Simulation summary

| Compound | Symmetry | Functional | Formation energy per atom [eV atom⁻¹] |
|---|---|---|---|
| SrGe3 | R-3m | r²SCAN+rVV10 | -0.41 |
| Ta₃V₄C₅As₃ | P3m1, trigonal | r2SCAN | -0.57 |
| ZnFe7Si4O16 | P21/c | r²SCAN+U | -2.21 |
| Sc₂HfTaRu₄ | R-3m, rhombohedral | r2SCAN | -0.74 |